Computed values

## W2MoS5Se (space group No. 8), -1% [010] uniaxial strain
PBE+D3(BJ) results
remark: doubtful
mean electron effective mass: 0.54 m_e